When tetragonal NbLuYAsO8 [I-4m2] is calculated with DFT-r2SCAN, the softest optical mode frequency at q = 0 (negative if unstable) is 82.76 cm^-1, the direction-averaged optical dielectric constant is 3.617, the static refractive index n(0) averaged over directions is 1.902 and the birefringence Δn (ne − no) is 0.162.

When tetragonal Al2CuZr [P4/mmm] is calculated with DFT-HSE06, the softest optical mode frequency at q = 0 (negative if unstable) is 109.1 cm^-1.

When NaBrCl2 [R-3m] is calculated with DFT-PBEsol, the softest optical mode frequency at q = 0 (negative if unstable) is -61.30 cm^-1, the direction-averaged optical dielectric constant is 3.680, the static refractive index n(0) averaged over directions is 1.919 and the birefringence Δn (ne − no) is 0.691.

We ran r²SCAN+D3(BJ) on monoclinic Cd2MgCl6 [C2/m] and found that its softest optical mode frequency at q = 0 (negative if unstable) is 39.42 cm^-1.

When orthorhombic SnCdO3 [Cmcm] is calculated with DFT-r2SCAN, the softest optical mode frequency at q = 0 (negative if unstable) is 74.13 cm^-1.

We ran DFT-PBEsol on monoclinic ordered AgGaS1.5Te0.5 [C2] (under biaxial strain of -0.75% in the (010) plane) and found that its softest optical mode frequency at q = 0 (negative if unstable) is 22.52 cm^-1.

We ran DFT-r2SCAN on monoclinic ScZnCuSe3 [Cm] (lattice fixed to that of CuZnGaSe3) and found that its softest optical mode frequency at q = 0 (negative if unstable) is 25.42 cm^-1.

When tetragonal Bi4Sn2CdBe [I-4] is calculated with DFT-PBEsol, the softest optical mode frequency at q = 0 (negative if unstable) is 26.73 cm^-1.

When CuAgB2S4 [I-4] (+2.4% biaxial strain in the (100) plane, other dimensions held) is calculated with PET-OMat-S+D3(BJ) (machine-learned potential), the softest optical mode frequency at q = 0 (negative if unstable) is 56.37 cm^-1.

When orthorhombic As2S3 [Pmn21] is calculated with HSE06+D3(BJ), the softest optical mode frequency at q = 0 (negative if unstable) is 45.66 cm^-1.

We ran DFT-PBEsol on hexagonal V2CIn [P63/mmc] and found that its softest optical mode frequency at q = 0 (negative if unstable) is 69.72 cm^-1.

We ran DFT-PBEsol on tetragonal AgLi2AsS4 [I-42m] and found that its softest optical mode frequency at q = 0 (negative if unstable) is 48.42 cm^-1, its direction-averaged optical dielectric constant is 6.568 and its static refractive index n(0) averaged over directions is 2.563.

We ran MACE-MPA-0 (machine-learned potential) on rhombohedral CdPb3Se3Te [R3m] and found that its softest optical mode frequency at q = 0 (negative if unstable) is 34.09 cm^-1.

We ran EAM (force field) on monoclinic Au2Cu [C2/m] (lattice fixed to that of PdAu2) and found that its softest optical mode frequency at q = 0 (negative if unstable) is 55.31 cm^-1.

We ran DFT-r2SCAN on rhombohedral ZnPb3S3Te [R3m] and found that its softest optical mode frequency at q = 0 (negative if unstable) is 32.39 cm^-1.

When rhombohedral ordered Cd0.5Zn0.5In2O4 [R3m] is calculated with DFT-r2SCAN, the softest optical mode frequency at q = 0 (negative if unstable) is 80.81 cm^-1, the direction-averaged lattice contribution to the thermal conductivity at 300 K is 8.368 W/m-K, the in-plane (⊥ c) lattice thermal conductivity at 300 K is 9.016 W/m-K, the c-axis phonon thermal conductivity κph at T = 300 K is 7.071 W/m-K and the Tr(κL)/3 at 300 K with zero isotopic mass variance is 8.403 W/m-K.